Simulation summary

| crystal | space group | functional | result | experiment |
|---|---|---|---|---|
| LuAlF6 | No. 132 | DFT-r2SCAN | ε_∞ 2.31; lowest zone-center optical phonon frequency 47 cm⁻¹; highest phonon frequency at Γ with the non-analytical term correction 728 cm⁻¹ | - |
| Be7Al2S10 | C2 | DFT-r2SCAN | ε_∞ 4.92; lowest zone-center optical phonon frequency 121 cm⁻¹; highest phonon frequency at Γ with the non-analytical term correction 658 cm⁻¹; average polar-mode frequency ⟨ω⟩ 406 cm⁻¹ | - |
| Ho2MgTiO6 | No. 14 | DFT-PBEsol | ε_∞ 5.16; lowest zone-center optical phonon frequency -89 cm⁻¹; highest phonon frequency at Γ with the non-analytical term correction 727 cm⁻¹ | - |
| Na3PaTe4 | Cmmm | DFT-r2SCAN | ε_∞ 6.89 | - |
| KAsS2 | No. 15 | DFT-r2SCAN | ε_∞ 5.17 | - |
| NaBaLaCl6 | No. 143 | DFT-r2SCAN | ε_∞ 3.21; lowest optical phonon frequency 68 cm⁻¹; highest phonon frequency at Γ with the non-analytical term correction 238 cm⁻¹; in-phase vibration frequency of Na and its periodic replicas 121 cm⁻¹ | - |
| sodium metagermanate | No. 36 | DFT-r2SCAN | ε_∞ 2.57; lowest zone-center optical phonon frequency 136 cm⁻¹; highest phonon frequency at Γ with the non-analytical term correction 867 cm⁻¹; average polar-mode frequency ⟨ω⟩ 264 cm⁻¹ | - |
| corundum-type Mg4Ta2O9 | - | DFT-r2SCAN | ε_∞ 3.59; lowest zone-center optical phonon frequency 77 cm⁻¹; highest phonon frequency at Γ with the non-analytical term correction 818 cm⁻¹ | - |
| plumbous oxide | No. 129 | DFT-r2SCAN | ε_∞ 6.03 | - |
| Rb4WRe2O12 | No. 5 | DFT-r2SCAN | ε_∞ 2.43; lowest zone-center optical phonon frequency 12 cm⁻¹; highest phonon frequency at Γ with the non-analytical term correction 1004 cm⁻¹ | - |
| potassium iodide | No. 194 | DFT-r2SCAN | ε_∞ 2.30; lowest zone-center optical phonon frequency 31 cm⁻¹; highest phonon frequency at Γ with the non-analytical term correction 139 cm⁻¹; average polar-mode frequency ⟨ω⟩ 103 cm⁻¹ | KI (Fm-3m): electronic permittivity = 2.68 (298 K) |
| FeOCl-type zirconium nitride bromide | - | DFT-r2SCAN | ε_∞ 5.27 | - |
| NaAlS2 | No. 33 | DFT-r2SCAN | ε_∞ 3.78 | - |
| Be(OH)F | No. 9 | DFT-r2SCAN | ε_∞ 2.07; lowest zone-center optical phonon frequency 146 cm⁻¹; highest phonon frequency at Γ with the non-analytical term correction 3682 cm⁻¹ | - |
| B2O3 | C2 | DFT-r2SCAN | ε_∞ 2.35 | - |
| La2O2(C4O4) | No. 12 | DFT-r2SCAN | ε_∞ 3.78 | - |
| Li2BeZnAs2 | No. 115 | DFT-r2SCAN | ε_∞ 8.96; lowest zone-center optical phonon frequency 79 cm⁻¹; highest phonon frequency at Γ with the non-analytical term correction 425 cm⁻¹; wavenumber of the lowest infrared-active vibration 79 cm⁻¹; birefringence Δn at zero frequency 1.32 | - |
| Al2O2(O2) | No. 12 | DFT-HSE06 | ε_∞ 2.84; lowest zone-center optical phonon frequency 257 cm⁻¹; highest phonon frequency at Γ with the non-analytical term correction 1099 cm⁻¹ | - |
| LiCuS | No. 63 | DFT-r2SCAN | ε_∞ 7.17; lowest zone-center optical phonon frequency -107 cm⁻¹; highest phonon frequency at Γ with the non-analytical term correction 447 cm⁻¹ | - |
| BaSi(BO3)2 | No. 148 | DFT-HSE06 | ε_∞ 2.91; lowest zone-center optical phonon frequency 113 cm⁻¹; highest phonon frequency at Γ with the non-analytical term correction 1434 cm⁻¹ | - |
| Lu3Al2F15 | P-1 | DFT-r2SCAN | ε_∞ 2.02; lowest zone-center optical phonon frequency 40 cm⁻¹; highest phonon frequency at Γ with the non-analytical term correction 698 cm⁻¹ | - |
| phosphoryl nitride | No. 62 | DFT-HSE06 | ε_∞ 2.83; lowest zone-center optical phonon frequency -143 cm⁻¹; highest phonon frequency at Γ with the non-analytical term correction 1668 cm⁻¹ | - |
| NbSe2I2 | No. 2 | DFT-r2SCAN | ε_∞ 6.81 | - |
| K2TlInTe4 | No. 121 | DFT-PBEsol | ε_∞ 10.08; lowest zone-center optical phonon frequency 35 cm⁻¹; highest phonon frequency at Γ with the non-analytical term correction 174 cm⁻¹; ⟨Z*⟩(Tl) 3.20 e; highest principal index of refraction 3.62 | - |
| Na5(HPO4)(PO4) | No. 8 | DFT-r2SCAN | ε_∞ 2.19; lowest zone-center optical phonon frequency 22 cm⁻¹; highest phonon frequency at Γ with the non-analytical term correction 3434 cm⁻¹; average polar-mode frequency ⟨ω⟩ 39 cm⁻¹ | - |
| P2Se2S | C2 | DFT-r2SCAN | ε_∞ 7.01 | - |
| K2TlAlTe4 | No. 121 | DFT-PBEsol | ε_∞ 8.99; lowest zone-center optical phonon frequency 39 cm⁻¹; highest phonon frequency at Γ with the non-analytical term correction 307 cm⁻¹; ⟨Z*⟩(Tl) 3.05 e; highest principal index of refraction 3.38 | - |
| K2(NO3)(N3) | No. 38 | DFT-r2SCAN | ε_∞ 2.30; lowest zone-center optical phonon frequency -74 cm⁻¹; highest phonon frequency at Γ with the non-analytical term correction 2189 cm⁻¹ | - |
| NaBO2 | R-3c | DFT-r2SCAN | ε_∞ 2.37; lowest optical phonon frequency 60 cm⁻¹; highest phonon frequency at Γ with the non-analytical term correction 1582 cm⁻¹; 1/ε_∞ − 1/ε_0 0.274 | - |
| silver zinc phosphate | No. 82 | DFT-r2SCAN | ε_∞ 3.06; lowest zone-center optical phonon frequency 58 cm⁻¹; highest phonon frequency at Γ with the non-analytical term correction 1098 cm⁻¹; average polar-mode frequency ⟨ω⟩ 111 cm⁻¹ | - |
| Ba3PtTe2 | Immm | DFT-r2SCAN | ε_∞ 6.42 | - |
| ordered LiBa0.5Sr0.5F3 | No. 225 | DFT-r2SCAN | ε_∞ 2.42; lowest optical phonon frequency -79 cm⁻¹; highest phonon frequency at Γ with the non-analytical term correction 536 cm⁻¹ | - |